{"compound": "Fe(110) on NaCl(001) (rock salt structure)", "method": "r2SCAN+rVV10 with HSE06 band edges", "n-type SBH [eV]": 2.40}
{"compound": "Ta3Hf on amorphous ZrO2", "method": "r2SCAN meta-GGA", "remark": "a learned potential made the glass; this method failed a lab check: effective work function on HfO₂", "effective work function [eV]": 3.87}
{"compound": "P63mc CdS(11-20) on Pmn21 AgCd2GaS4(100), fit 2", "method": "r2SCAN+rVV10", "work of separation (WoS) [J/m2]": 1.10, "shortest film–substrate distance [Å]": 2.48, "dipole potential step across the interface [eV]": -0.165}
{"compound": "Fm-3m PbSe(100) on Fm-3m KF(100)", "method": "r2SCAN+rVV10 with HSE06 band edges", "valence-band edge of PbSe above that of KF [eV]": 4.68, "conduction-band edge of PbSe above that of KF [eV]": -3.41}